Simulation summary

When Co2P (Fm-3m) (on the lattice of Ir2P) is calculated with PBE, the net moment is 0.00 μB/atom.